HfMnPt2 in I4/mmm was studied in GGA-PBEsol (remark: without LO-TO splitting), where its ω_max(Γ) equals 215 1/cm.